{"formula": "InGaP₂ (001) with a Sc₃RuC₄ overlayer", "xc": "r²SCAN", "specific interfacial energy [J m-2]": -0.34}
{"formula": "YbHg (110)/AlInP₂ (100) [zincblende (110)] interface", "xc": "r2SCAN+rVV10 with HSE06 band edges", "remark": "this method failed a lab check: a barrier's change between two metals on one substrate", "n-SBH [eV]": 1.00, "p-SBH [eV]": 1.19}
{"formula": "WSi₂ (110)/Rb₂PtCl₆ (111) interface", "xc": "r2SCAN+rVV10 with HSE06 band edges", "remark": "this method failed a lab check: a barrier's change between two metals on one substrate", "n-SBH [eV]": 1.42, "p-SBH [eV]": 1.59}
{"formula": "Ga₂AsP (110) with a ScRu overlayer", "xc": "r2SCAN with HSE06 band edges", "remark": "this method failed its lab check", "n-SBH [eV]": 0.93, "p-SBH [eV]": 0.88}
{"formula": "YOF (0001)/Y₂Si₂O₇ (110) interface", "xc": "r2SCAN+rVV10 with HSE06 band edges", "VBO (film − the substrate) [eV]": 0.63, "CBO (film − the substrate) [eV]": 0.67}
{"formula": "AlGaN₂ (0001) with a ZrVSi overlayer", "xc": "r2SCAN with HSE06 band edges", "remark": "this method failed its lab check", "n-SBH [eV]": 0.82, "p-SBH [eV]": 3.37}
{"formula": "K₀.₅Ag₀.₅NbO₃/LaAlO₃ interface grown on NdGaO₃(001)", "xc": "a dielectric-dependent hybrid + spin-orbit coupling", "remark": "this method failed a lab check: barrier for electrons", "CBO (second layer − the first layer) [eV]": 2.391}
{"formula": "CaPtO₃ (010)/AlInN₂ (010) [wurtzite (10-10)] interface", "xc": "r2SCAN+rVV10 with HSE06 band edges", "VBO (film − the substrate) [eV]": -0.14, "CBO (film − the substrate) [eV]": 0.45}
{"formula": "GaN (10-10) with a ZrW₂ overlayer", "xc": "r2SCAN with HSE06 band edges", "remark": "this method failed its lab check", "n-SBH [eV]": 0.59, "p-SBH [eV]": 2.56}
{"formula": "AlN (000-1) with a TiNi overlayer", "xc": "r²SCAN", "specific interfacial energy [J m-2]": 1.91}
{"formula": "GaAs (100) with a ScPd overlayer", "xc": "r²SCAN", "specific interfacial energy [J m-2]": 0.09}
{"formula": "amorphous ZrO₂ with a Mo₃Ba overlayer", "xc": "r2SCAN with HSE06 band edges", "remark": "a learned potential made the glass; doubtful", "p-SBH [eV]": 4.297}
{"formula": "PdS₂ monolayer/Pt (100) interface", "xc": "r2SCAN+rVV10 with HSE06 band edges", "remark": "this method failed a lab check: a barrier's change between two contacts, against spectra", "n-SBH [eV]": 0.696, "p-SBH [eV]": 1.541}
{"formula": "Zr-terminated ZrB₂ (0001) (aluminium diboride type)/Cu₃Au (111) interface", "xc": "r2SCAN+rVV10", "work of separation [J m-2]": 4.02, "work of adhesion (capped at twice the metal surface energy) [J m-2]": 3.26, "contact angle θ [°]": 0, "interfacial separation [Å]": 2.40}
{"formula": "Pm-3m HfRu(100) on R-3m Ba3Nb2O8(01-12)", "xc": "r2SCAN+rVV10", "shortest interatomic distance across the interface [Å]": 2.05, "interface dipole [eV]": 2.13}
{"formula": "NiAl(110) on MoB2(10−14) (rhombohedral MoB2 structure)", "xc": "r2SCAN+rVV10", "work of separation [J m-2]": 3.25, "work of adhesion (capped at twice the metal surface energy) [J m-2]": 3.25, "contact angle θ [°]": 51, "interfacial separation [Å]": 1.64}
{"formula": "amorphous ZrO₂ with a crystalline W₃ZrC₄ overlayer, with 4.5 O/nm² at the interface", "xc": "r2SCAN with HSE06 band edges", "remark": "a learned potential made the glass; doubtful", "p-SBH [eV]": 3.897}
{"formula": "AlP (001) with a Mo overlayer", "xc": "r2SCAN with HSE06 band edges", "remark": "this method failed a lab check: a barrier's change between two contacts on one III–V crystal; this method failed a lab check: a barrier's change between two nitrides or other such compounds on Si or Ge", "n-SBH [eV]": 0.58, "p-SBH [eV]": 1.68}
{"formula": "Sn4As3 on 6H-SiC(000-1)", "xc": "r²SCAN", "specific interfacial energy [J m-2]": 1.52}
{"formula": "amorphous HfO₂ with a crystalline MoTi overlayer, with 7 O/nm² at the interface", "xc": "r²SCAN", "remark": "a learned potential made the glass; this method failed its lab check", "effective work function [eV]": 3.940}
{"formula": "P213 RhSi(110) on Cmce P(010)", "xc": "r2SCAN+rVV10", "shortest interatomic distance across the interface [Å]": 2.32, "interface dipole [eV]": 0.48}
{"formula": "amorphous HfO₂ with a crystalline W overlayer, with 4.5 O/nm² at the interface", "xc": "r²SCAN", "remark": "a learned potential made the glass", "work function of the separated electrode [eV]": 5.403, "unrelaxed W_ad [J m-2]": 3.251}
{"formula": "amorphous Ti₀.₉Zr₀.₁O₂ deposited on GaSb", "xc": "dielectric-dependent PBE0", "remark": "a learned potential made the glass; this method failed its lab check", "calculated insulator bandgap E_g [eV]": 4.836}
{"formula": "I-4 Ni3P(110) on P42/mnm ZnF2(110)", "xc": "r2SCAN+rVV10 with HSE06 band edges", "remark": "this method failed a lab check: a barrier's change between two metals on one substrate", "n-SBH [eV]": 1.48, "p-SBH [eV]": 4.68}